DFT results

We ran DFT-LDA on Ga4As3P (Amm2) and found that its atomic volume is 23 Å3/atom. When AsGaIn3NP2 (Pm) is calculated with GFN1-xTB (tight binding), the atomic volume is 23 Å3/atom. When Ge2Pb2Sn (Imm2) is calculated with r2SCAN meta-GGA, the atomic volume is 33 Å3/atom. We ran DFT (PBEsol) on ordered Al0.6Ga0.4P0.2As0.8 (Imm2) and found that its atomic volume is 22 Å3/atom. When stannite Cu2ZnSiTe4 (I-42m) (+2.4% biaxial strain in the (100) plane) is calculated with PET-OMat-S+D3(BJ) (machine-learned potential), the atomic volume is 27 Å3/atom. We ran r2SCAN meta-GGA on SiZn2 (Fm-3m) and found that its atomic volume is 17 Å3/atom. We ran HSE06+D3(BJ) on PtS4Se2Ti2 (P3m1) and found that its atomic volume is 19 Å3/atom. When Pd10TaV (C2/m) is calculated with HSE06 hybrid DFT, the atomic volume is 15 Å3/atom. We ran MACE-MPA-0+D3(BJ) (machine-learned potential) on ordered Sc0.75In0.25N (Pm-3m) (uniaxial strain ε = -3% along [111]) and found that its atomic volume is 11 Å3/atom. We ran PET-OMat-S (machine-learned potential) on NiSiZn2 (I-4m2) and found that its atomic volume is 13 Å3/atom. We ran rVV10 on F6PtTl (C2/m) (remark: doubtful: it relaxed to a cell whose proportions differ from the given one's by over 8%) and found that its atomic volume is 14 Å3/atom. We ran DFT-LDA on Ag2HfZn3 (P4/mmm) and found that its atomic volume is 15 Å3/atom. We ran DFT (PBEsol) on Si6TaTiV (Fmm2) and found that its atomic volume is 14 Å3/atom. When Hf2Na2O5 (C2/m) (uniaxial strain ε = +0.75% along [100]) is calculated with SOGGA, the atomic volume is 16 Å3/atom. We ran DFT-LDA on Ba4ClSbTe2 (I4/mmm) and found that its atomic volume is 39 Å3/atom. We ran r²SCAN+SOC on Mg4STe3 (Cm) and found that its atomic volume is 31 Å3/atom. When PW3 (Pm-3n) is calculated with TM, the atomic volume is 15 Å3/atom. When InO8ScW2 (P-3m1) (under 6 GPa) is calculated with r2SCAN meta-GGA, the atomic volume is 16 Å3/atom. When C4Si3Ti (Amm2) is calculated with WC, the atomic volume is 11 Å3/atom. We ran r²SCAN+D3(BJ) on CaMg3Se4 (Cm) and found that its atomic volume is 28 Å3/atom. We ran PET-OMAD-S (machine-learned potential) on ordered In0.2Al0.8P0.6As0.4 (I-4m2) and found that its atomic volume is 22 Å3/atom. When ordered AlP0.5As0.5 (P-4m2) is calculated with PET-MAD-S 1.6+D3(BJ) (machine-learned potential), the atomic volume is 21 Å3/atom. When GaLaMgZn2 (I-4m2) is calculated with TM, the atomic volume is 20 Å3/atom. We ran r²SCAN+rVV10 on V2SbS (R3m) and found that its atomic volume is 16 Å3/atom. When Mo5W (Cmmm) is calculated with DFT (PBEsol), the atomic volume is 15 Å3/atom. When Ag3BMg (P6_3/mmc) is calculated with r2SCAN meta-GGA, the atomic volume is 16 Å3/atom. We ran PET-OMat-S (machine-learned potential) on Sn2SiGe5 (Cm) and found that its atomic volume is 26 Å3/atom. When SnBr2 (tin dibromide) (C2/m) (uniaxial strain ε = -1.5% along [100]) is calculated with r²SCAN+rVV10, the atomic volume is 31 Å3/atom. We ran GFN1-xTB (tight binding) on Al2GaP3 (P3m1) (under 1 GPa) and found that its atomic volume is 21 Å3/atom. When LiO6ScSn2 (R3) is calculated with DFT (PBEsol), the atomic volume is 11 Å3/atom. When HfSSe (P3m1) (under 4 GPa) is calculated with vdW-DF2, the atomic volume is 24 Å3/atom. We ran r2SCAN meta-GGA on ordered Cu2GeSe0.5S0.5Te2 (Cm) and found that its atomic volume is 24 Å3/atom.